Computed values

r2SCAN predicts that amorphous TiSi with one Ti atom replaced by Cu (mean over sites) (remark: not checked against measurements; a learned potential made the glass; some hops differ from the host atom's; sites were chosen for an easy hop of the host's atom) has a binding energy to a neighboring Ti vacancy (positive = attractive) of -0.10 eV.

transition-state theory on rev-vdW-DF2//r2SCAN+rVV10 predicts that the reaction SiMe3(NEt2) → C7H18NSi* + H* (by C-H scission, on the surface's metal atoms; SiMe3(NEt2) = (diethylamino)trimethylsilane) on bare TiN(100) (1.16 nm² cell, gas at 10 Pa) (remark: this method missed its lab check on sticking probabilities; with estimated vibrations) has an Arrhenius Ea of the reaction from the adsorbed state at 250 °C of 1.64 eV, a log k (base 10, k in s⁻¹) for the surface reaction from the adsorbed state at 250 °C of -2.0, a common logarithm of the rate coefficient for the reverse process (per second) at 250 °C of 5.5 and a base-10 logarithm of the reactive sticking coefficient, 250 °C of -14.7.